Within r2SCAN+U, Ca14CuCdO16 (Pmmm) is found to have a theoretical density of 3.82 g/cm^3 and an energy above the convex hull of competing phases of 29 meV/atom. NdFe₅Ga₇ (Imm2) was studied in r²SCAN, where its modulus of rigidity equals 65 GPa and its modulus of elasticity in tension equals 164 GPa. ZnGeAsP (I2₁2₁2₁) (gap: HSE06, wavelength: 589, thickness: 500) was studied in r²SCAN, where its calculated Kane energy at the minimum direct band gap equals 4.55 eV. Within r²SCAN, Zn2Hf5N3 (R-3m) is found to have a magnetic moment per atom of 0.0 μB/atom.